The (110) surface plane of orthorhombic Sc3BO6 (Pnma) was studied in r²SCAN+rVV10, where its γ_surf equals 1.65 J/m².

Within DFT (r2SCAN), the (102) surface plane of tetragonal SrCdZn2O4 (I-42m) is found to have a γ_surf of 0.73 J/m².